Calculated properties

hybrid DFT (HSE06) gives the Mg2ZnO3 (10-10) surface (P-3m1) (5.2 Å film) an IP of 6.61 eV.
DFT-PBEsol gives the MgV2O6 (010) surface (C2/m) (3.5 Å film) an IP of 7.37 eV.
DFT-PBEsol predicts that the SnGeSeTe (11-20) surface (R3m) (6.3 Å film) has an IP of 4.54 eV.
DFT-PBE gives a sheet of WMoTe4 (C2/m) (2 layers) an IP of 4.66 eV.
HSE06@PBE predicts that the GeSiO4 (010) surface (Cc) (13.3 Å film) has an IP of 8.17 eV.
hybrid DFT (HSE06) predicts that the Al2NP (11-20) surface (R3m) (5.2 Å film) has an IP of 5.71 eV.
DFT-PBEsol gives the KTlCl2 (10-10) surface (P-3m1) (3.7 Å film) an IP of 5.77 eV.
DFT (LDA) gives a sheet of WMoS4 (Cm) (2 layers) (remark: doubtful) an IP of 5.59 eV.
In the lab, SnO (P4/nmm) shows an ionisation energy of 4.65 eV (film, p-type, measured in air, photoelectron spectroscopy in air). PBE+D3(BJ) predicts that an atomically thin sheet of SnO (Pmn21) (3 layers) has an IP of 4.95 eV.
DFT (r2SCAN) predicts that the In4P2AsSb (010) surface (Cm) (4.4 Å film) has an IP of 5.37 eV.
DFT (LDA) predicts that an atomically thin sheet of MgCdCl4 (C2/m) (1 layer) has an IP of 8.23 eV.
DFT-PBE gives the InGaO3 (0001) surface (R-3) (4.7 Å film) an IP of 5.23 eV.
DFT (LDA) gives an atomically thin sheet of SnSSe (P-3m1) (1 layer) (remark: doubtful) an IP of 6.49 eV.
hybrid DFT (HSE06) gives the Ge2N2O (110) surface (Imm2) (8.8 Å film) an IP of 7.71 eV.
DFT-PBEsol gives the Mg3STe2 (11-20) surface (P3m1) (4.4 Å film) an IP of 5.80 eV.
hybrid DFT (HSE06) predicts that an atomically thin sheet of PbSnS3 (remark: doubtful) has an IP of 6.92 eV.